Calculated properties

PBEsol+DMFT gives MoSnSe$_4$ (space group #44) (with the lattice vectors of ZrSnSe$_4$) a max. long-lived d moment (PM state) of 1.433 Bohr magnetons and a max. instantaneous d moment of 2.164 Bohr magnetons.

PBEsol+DMFT gives PtMn (space group P4/mmm) (+0.75% uniaxial strain along [100]) a max. long-lived d moment (PM state) of 3.773 Bohr magnetons and a max. instantaneous d moment of 3.902 Bohr magnetons.

PBEsol+DMFT predicts that fcc Co (under uniaxial strain of -3% in the [001] direction, other dimensions fixed) has a max. long-lived d moment (PM state) of 0.597 Bohr magnetons, a max. instantaneous d moment of 1.568 Bohr magnetons and a quasiparticle mass enhancement of 1.980.

PBEsol+DMFT predicts that VSn$_2$PtSe$_8$ (space group #156) (+1.6% axial strain in the [0001] direction) has a max. long-lived d moment (PM state) of 1.598 Bohr magnetons, a max. instantaneous d moment of 2.227 Bohr magnetons and a quasiparticle mass enhancement of 2.664.

PBEsol+DMFT predicts that Cu$_5$Co$_7$ (space group #156) has a max. long-lived d moment (PM state) of 0.921 Bohr magnetons, a max. instantaneous d moment of 1.606 Bohr magnetons and a quasiparticle mass enhancement of 2.266.

PBEsol+DMFT predicts that ScMnRuGe$_2$ (space group #119) (with the lattice vectors of YMnRuGe$_2$) has a max. long-lived d moment (PM state) of 2.856 Bohr magnetons and a max. instantaneous d moment of 3.166 Bohr magnetons.

PBEsol+DMFT gives Rb$_2$MnF$_5$ (space group #123) (with the lattice vectors of Cs$_2$MnF$_5$) a max. long-lived d moment (PM state) of 3.921 Bohr magnetons and a max. instantaneous d moment of 3.971 Bohr magnetons.

PBEsol+DMFT gives Sr2LaFe3O9 (space group P-3m1) (-1% biaxial strain in the (0001) plane) a max. long-lived d moment (PM state) of 3.980 Bohr magnetons and a max. instantaneous d moment of 4.106 Bohr magnetons.

PBEsol+DMFT predicts that CrSn (space group #19) has a max. long-lived d moment (PM state) of 3.925 Bohr magnetons and a max. instantaneous d moment of 4.082 Bohr magnetons.

PBEsol+DMFT predicts that Co2PtPd (space group P4/mmm) (-0.5% uniaxial strain along [001]) has a max. long-lived d moment (PM state) of 1.797 Bohr magnetons and a max. instantaneous d moment of 1.943 Bohr magnetons.

PBEsol+DMFT predicts that Y2RuPt3Si4 (space group P-4m2) has a max. long-lived d moment (PM state) of 0.033 Bohr magnetons, a max. instantaneous d moment of 1.428 Bohr magnetons and a quasiparticle mass enhancement of 1.020.

PBEsol+DMFT gives VS2H (space group R3m) a max. long-lived d moment (PM state) of 0.076 Bohr magnetons and a max. instantaneous d moment of 1.726 Bohr magnetons.